Calculated properties

Task: estimate the ωB97M-V//r2SCAN+rVV10 result for tricarbonyl(trimethylenemethane)ruthenium adsorbed on a full inhibitor layer of butylphosphonic acid (bound by BuPO3H2 + OH* → PC4H10O3* + H2O; 3.4 per nm²) on amorphous SiO2 with 4.1 OH per nm² (1.45 nm² cell) (remark: not checked against measurements; one patch of a glass that a learned potential made; the slab has a lower form).
Answer: molecular adsorption energy (negative if bound) -0.83 eV

Task: estimate the r2SCAN+rVV10 result for polar orthorhombic (Pca21) HfO2 with Al on 12.5% of the cation sites, Ti on 6.25% of the cation sites and compensating vacancies on 3.12% of the O sites (stress-free, one quasi-random Hf26Al4Ti2O62 cell, uniform polarization reversal with oxygen crossing the cation planes, through Pbcm) (remark: not checked against measurements; the polar phase is strongly distorted).
Answer: switching barrier 168.0 meV per formula unit, energy of the reversed state relative to the start, with the dopants left in place 38.1 meV per formula unit and spontaneous polarization (half the charge switched along c) 84.2 μC/cm²

Task: estimate the r2SCAN with spin–orbit coupling result for Ni3Sb (Pmmn) (r2SCAN structure, axes a < c < b).
Answer: mean Fermi velocity 4.40 ×10⁵ m/s

Task: estimate the PBEsol ΔSCF on r2SCAN+rVV10 geometries result for a surface N atom (bonded to H and Si, and to Si of the adsorbate; accepting an H bond from N, donating an H bond to N; level with the adsorbate-free surface's top heavy atom) beside the adsorbed product of the step N-H* + SiMe3Cl → N-SiMe3* + HCl on β-Si3N4(0001) with 6.0 NH2 and 6.0 NH per nm² (coverage 0.67 per nm²) (remark: its lab check passed, but had no case like this; the product may have lower forms).
Answer: core-level N 1s binding energy (from the vacuum level of the adsorbate-free surface, calibrated to one measured line) 401.13 eV and core-level N 1s binding-energy shift (relative to the substrate's own line) 0.58 eV

Q: What does HSE06 + transition-state theory with r2SCAN prefactors give for V_O in a-In-Ga-Zn-O (In:Ga:Zn = 4:2:3) (number of atoms: 168, sample index: 4) (remark: a learned potential made the glass; not checked against measurements)?
A: The activation energy of the defect's diffusivity (charge +2, 100 to 400 °C) is 1.22 eV and the log10 of the diffusivity's Arrhenius prefactor in cm²/s (charge +2, 100 to 400 °C) is -2.2.

Q: What does r2SCAN give for Cu dissolved in tantalum nitride (TaN) (P-6m2, hexagonal) (chemical potentials bounded by the elemental phases or spontaneous vacancy formation, competing compounds not considered) (remark: this method missed its lab check; may not be converged with the cell's size; this route is in doubt)?
A: The equilibrium activation energy of diffusion by N vacancies, from its most stable site (Ta-rich) is 7.25 eV and the equilibrium activation energy of diffusion by N vacancies, from its most stable site (N-rich) is 15.21 eV.

Task: estimate the RPBE//r2SCAN+rVV10 result for the reaction HF(g) → F(surface) + 1/2 H2(g) on initially clean RuAl(110) after adsorption of 16.0 F atoms per nm² (cell area 1.00 nm²) (remark: r2SCAN+rVV10 missed its lab check; a rebuilt layer, which a real surface needn't reach; r2SCAN+rVV10's magnetism here may be an artefact).
Answer: mean reaction energy (from zero up to this coverage) -1.03 eV

Q: What does r2SCAN on HSE06 geometries give for interstitial Ru in monoclinic HfO2 (P21/c) (charge +2, spin 1, about Ci symmetry, nucleus: O with 4 Hf at 2.18 to 2.29 Å, 2.64 Å from the atom with the most spin, mean of 2 alike) (remark: the ground state is unsure; in a test radical the isotropic part was over 25% off the all-electron value)?
A: The isotropic ¹⁷O hyperfine coupling a is -23.8 MHz and the axial ¹⁷O hyperfine coupling b (A∥ = a + 2b) is -5.41 MHz.

Task: estimate the r2SCAN result for an O atom (bonded to 1 Ga and 2 Zn; 2.62 Å from the defect) at an O vacancy holding one H (charge +1; as H on metal; the missing O was bonded to 1 In, 1 Ga and 2 Zn; nearest metals Zn at 2.1 Å, Ga at 2.1 Å, In at 2.1 Å, Zn at 2.3 Å and Zn at 3.3 Å) in amorphous InGaZnO4 (remark: such values missed their lab check; a learned potential made the glass).
Answer: quadrupole coupling C_Q of ¹⁷O 4.43 MHz and field-gradient asymmetry η 0.57

Task: estimate the r2SCAN result for In on Hf's site in HfSiO4 (I41/amd) (remark: this charge state isn't settled).
Answer: distance from the In atom to its nearest neighbour, O (charge -3) 2.16 Å and displacement of the In atom from the lattice site (charge -3) 0.16 Å

Q: What does transition-state theory on optB88-vdW//r2SCAN+rVV10 give for the reaction N-H* + Hf(MeCp)2Me2 → N-Hf(MeCp)2Me* + CH4 (with that N pulled off the surface in the product's settled form, so that the unit has no bond to the surface; Hf(MeCp)2Me2 = dimethylbis(methylcyclopentadienyl)hafnium) on AlN(0001) with 3/4 ML NH2 and 1/4 ML NH3 on the top-layer Al atoms (at a gas pressure of 10 Pa, in a 1.00 nm² simulation cell) (remark: r2SCAN+rVV10 missed its lab check on sticking probabilities; a product has no bond to the surface, and might desorb; the polar slab has an unscreened field; the saddle covers only part of the step)?
A: The log10 of the net rate per site in s⁻¹, ignoring competing reactions (150 °C) is -16.4, the log10 of the net rate per site in s⁻¹, ignoring competing reactions (250 °C) is -13.7, the log10 of the net rate per site in s⁻¹, ignoring competing reactions (350 °C) is -11.8 and the log10 of the net rate per site in s⁻¹, ignoring competing reactions (450 °C) is -10.5.

Task: estimate the PBE0-D3(BJ)//ωB97X-D3(BJ) result for the gas-phase ion-pair formation e⁻ + Ge(hmds) → Ge⁻ + hmds⁺ (rearranged) + e⁻ (hmds: bis(trimethylsilyl)amido) (remark: not checked against measurements).
Answer: thermochemical threshold energy at 0 K 8.04 eV

Q: What does r2SCAN-D4//ωB97X-D3(BJ) give for the gas-phase dissociative ionization e⁻ + BiMe3 → BiMe2⁺ + CH3 + 2 e⁻ (remark: not checked against measurements)?
A: The thermochemical threshold energy at 0 K is 9.23 eV.

Task: estimate the HSE06 on r2SCAN geometries result for an O atom (bonded to 1 In and 2 Ga; 2.76 Å from the defect) at interstitial H (charge -1; as H on metal; nearest metals Ga at 1.5 Å, In at 1.9 Å, In at 3.1 Å, Ga at 3.2 Å and Ga at 3.2 Å) in amorphous indium gallium oxide with an atomic In:Ga ratio of 1:1 (remark: such values missed their lab check; a learned potential made the glass; usually not the lowest form at this charge).
Answer: quadrupole coupling C_Q of ¹⁷O 5.04 MHz

Q: What does LAK on r2SCAN geometries give for interstitial H (charge 0; as H on metal; nearest metals Zn at 1.7 Å, Zn at 1.7 Å, In at 2.8 Å, Zn at 3.0 Å and In at 3.0 Å) in amorphous indium zinc oxide with an atomic In:Zn ratio of 1:5 (remark: not checked against measurements; a learned potential made the glass; the structure isn't a minimum in HSE06; this form is never the stable one in HSE06)?
A: The standard deviation of the whole ESR pattern from In, Ga and H hyperfine splittings is 8.8 mT, the standard deviation of the whole ESR pattern from In, Ga and H hyperfine splittings (without the nucleus that adds most) is 7.0 mT and the participation ratio of the spin (as a share of a cell of about 150 atoms) is 0.105.

Task: estimate the PBEsol on r2SCAN geometries result for an interstitial Ca in organosilicate glass (SiCOH), CH3/Si = 1/3 (net charge 0, mean of per-cell minimum-energy sites) (remark: not checked against measurements; the glass is a bond-switching model).
Answer: solution energy (against bulk Ca) -0.39 eV and solution energy (against a free Ca atom) -2.49 eV